Computed values

The recoil ejection of HfF from the surface of hydroxylated monoclinic HfO2(001), with 7.6 bridging OH per nm², then modified (added HF: 5.7 per nm²) (outward normal recoil of the entire HfF group, E = 13.02 eV (5 Hf-O + 1 Hf-F bonds to the substrate, Hf depth 1.93 Å from the topmost atom), 1.06 nm² lateral cell, 0 K, 1 trajectory) was studied in r2SCAN molecular dynamics (remark: may be off, as the trajectory didn't conserve energy well), where its angle of its flight from the normal (as the HfF2(OH)2(OH2) comes clear) equals 31 degrees, its kinetic energy of its lateral motion (as the HfF2(OH)2(OH2) comes clear) equals 0.15 eV, its kinetic energy of its rotation and vibration (as the HfF2(OH)2(OH2) comes clear) equals 0.89 eV, its kinetic energy of the slab (as the HfF2(OH)2(OH2) comes clear) equals 2.81 eV and its largest displacement in the slab (as the HfF2(OH)2(OH2) comes clear) equals 4.06 Å.

The recoil ejection of Zn from the surface of wurtzite-phase ZnO (10-10), bare prior to replacing O with 2 F (0.7 per square nanometre) (kick along the outward normal to Zn, 2 Zn-O and 2 Zn-F bonds to the surface, 1.36 Å below the highest atom, 1.34 nm² cell at 0 K, one trajectory at 9.324 eV recoil) was studied in r2SCAN molecular dynamics, where its angle of its flight from the normal (as the ZnF comes clear) equals 15 degrees, its kinetic energy of its lateral motion (as the ZnF comes clear) equals 0.05 eV, its kinetic energy of its rotation and vibration (as the ZnF comes clear) equals 1.13 eV, its kinetic energy of the slab (as the ZnF comes clear) equals 1.13 eV and its largest displacement in the slab (as the ZnF comes clear) equals 1.05 Å.